Calculated properties

Crystal  Symmetry  System  Functional  Remark  Result
Sn$_{2}$CSi  P$\bar{4}$m2  -  BLYP  doubtful  density of states within about 0.2 eV of the Fermi level 0.099 states/eV per atom
CuAgLa$_{2}$Si$_{2}$  P$\bar{6}$m2  -0.8% strain applied along the [0001] axis  PBE+D3  -  density of states within about 0.2 eV of the Fermi level 0.619 states/eV per atom; energy relative to the unstrained cell 0.207 meV/atom; uniaxial stress, positive in tension -0.579 GPa
Ru$_{4}$LaCe  F$\bar{4}$3m  at 8 GPa  DFT (PBE)  doubtful  density of states within about 0.2 eV of the Fermi level 0.924 states/eV per atom
VSnSe4  -  sheet, -0.8% biaxial strain in its plane  DFT (PBEsol)  doubtful  density of states within about 0.2 eV of the Fermi level 0.388 states/eV per atom; largest spin moment on one atom 0.000 μB; spin polarisation near the Fermi level 37.71 %